The 193Ir Mössbauer spectrum of BiIr₄La₂Sb₃ in No. 115 was studied in r2SCAN meta-GGA, where its average Mössbauer isomer shift (IS) referenced to iridium metal equals -0.67 mm/s.
In₃PdSr₄ in No. 25 was studied in r2SCAN meta-GGA, where its interband part of Im ε(ω) at a photon energy of 3 eV equals 6.0 and its interband part of Im ε(ω) at a photon energy of 5 eV equals 3.9.
Within r2SCAN meta-GGA, YMn2Ga5 in I4/mmm is found to have a Ga 4p electron count per atom (filled states) of 2.1 and a centre of gravity of the occupied Ga 4p states with respect to the Fermi energy of -3.42 eV.
Within r2SCAN meta-GGA, AlCu₃Se₄ in No. 121 is found to have a R(450 nm) of 9 %, a R(550 nm) of 6 %, a R(633 nm) of 9 % and a R(650 nm) of 20 %.
Within r2SCAN meta-GGA, WV₅Si₂ in No. 115 is found to have a ⟨ε_2^inter⟩ (800–2500 nm) of 49.
Within r2SCAN meta-GGA, Zn₂Au₄ScY in No. 166 is found to have a free-carrier plasma frequency of 5.87 eV, a Fermi-surface rms average of v_F of 7.57 ×10⁵ m/s, a ρ·λ of 11.5 ×10⁻¹⁶ Ω m², a minimum unscreened plasma frequency of 4.80 eV, a largest principal plasma frequency of 6.34 eV and a ρλ product along the best axis of 10.1 ×10⁻¹⁶ Ω m².
Within r2SCAN+rVV10, RuLa₅Te₂ in No. 55 is found to have an atomic volume of 30.6 Å³/atom.
Within r2SCAN shifted to the HSE06 gap, InBiK₂O₄ in No. 10 is found to have a static refractive index n(0) of 2.08, an electronic dielectric constant of 4.34, a refractive index n (λ = 589 nm) of 2.17, a Δn (long-wavelength limit) of 0.161, a birefringence Δn at 589 nm of 0.180 and an Abbe coefficient of 17.